Simulation summary

Formula & System & Method & Remark & Internuclear distance of the molybdenum-oxygen bond [angstrom] & Shortest Mo-Mo bond distance [angstrom] & d_max(Mo–Mo) [angstrom] & Mo(surface)-O(adsorbate) bond distance [angstrom] \\
\hline
Mo(110)-(2×1) with 0.5 ML of O in threefold hollow sites & surface Mo atom (bonded to O and 10 Mo, and to O of the adsorbate; 1.1 Å below the adsorbate-free surface's top heavy atom) beside reacted HCOOH (split into CHO2 (on Mo) and H (on O)), at a coverage of 0.89/nm² & r2SCAN+rVV10 & other products may be lower & 2.07 & 2.62 & 3.28 & 2.18 \\